Calculated properties

1. bare (100) face of W, one impact of a neutral 8 eV He atom, incident along the normal, on a line that passes 0.35 Å from W 1.5 Å below the top and 1.87 Å from W 3.1 Å below the top, slab at 0 K, depths below the host's highest atom, negative above it: r²SCAN molecular dynamics (remark: one trajectory, not a mean) projectile kinetic energy at 22.7 fs 2.43 eV, projectile kinetic energy at 28.2 fs 2.53 eV, projectile kinetic energy at 32.8 fs 5.56 eV, projectile kinetic energy at 36.6 fs 6.45 eV, projectile kinetic energy at 43.8 fs 7.03 eV, projectile kinetic energy at 47.3 fs 7.10 eV